Calculated properties

When Tl5PS4Cl2 (Amm2) is calculated with HSE06, the calculated band gap is 1.98 eV.
When Sr$_8$Co$_4$Fe$_4$O$_{23}$ (strontium cobalt iron oxide) (Imm2) is calculated with HSE06, the calculated band gap is 0.00 eV.
When Cd$_5$SeS$_4$ (R3m) is calculated with HSE06, the calculated band gap is 1.71 eV.
We ran r²SCAN+rVV10 on Cs$_2$LiInBr$_6$ (cesium lithium indium bromide) (R$\bar{3}$m) and found that its calculated band gap is 2.77 eV.
We ran HSE06 on BaLuSi$_4$N$_7$ (P6$_3$mc) and found that its calculated band gap is 4.26 eV.
We ran r2SCAN on the La-Mg-Pd-In compound LaMgPd$_4$In$_2$ (R$\bar{3}$m) and found that its calculated band gap is 0.00 eV.
When the Ni-Al compound Ni$_5$Al (P$\bar{6}$2m) is calculated with r2SCAN, the calculated band gap is 0.00 eV.
We ran HSE06 on CmZn$_3$As$_3$ (R$\bar{3}$) and found that its calculated band gap is 1.02 eV.
When Li$_3$Ni(CO$_3$)(PO$_4$) (P2$_1$/m) is calculated with HSE06, the calculated band gap is 5.66 eV.
We ran HSE06 on La(SeO$_3$)F (P2$_1$/m) and found that its calculated band gap is 5.69 eV.
When BaZnF$_4$ (barium zinc fluoride) (I4$_1$/a) is calculated with r2SCAN, the calculated band gap is 5.88 eV.
When AuIrS$_4$ (gold iridium sulfide) (P2/m) is calculated with HSE06, the calculated band gap is 1.13 eV.